Simulation summary

Compound  Case  Theory  Remark  Result
beta-Ga2O3  (Mg_{Ga}–Si_{Ga}) defect complex, charge 0, at a 6-fold site of Ga and a 4-fold site of Ga, C1 symmetry, local vibrational mode: the 2nd highest of 4, mainly a stretch of O-Si  DFT (r2SCAN)  its lab check passed, but had no case like this  harmonic wavenumber 884 cm-1; harmonic wavenumber (³⁰Si in place of ²⁸Si at the defect's Si) 874 cm-1; harmonic wavenumber (¹⁸O in place of ¹⁶O at an O 1.65 Å from the defect's Si) 868 cm-1
SiHMe3 adsorbed on aminated monoclinic HfO2(001), with 3.8 bridging NH2 and 3.8 bridging OH per nm²  coverage 0.95 per nm², intact  ωB97M-V//r2SCAN+rVV10  not checked against measurements; the surface is metastable, as it has a lower form  adsorption energy (negative if bound) -0.65 eV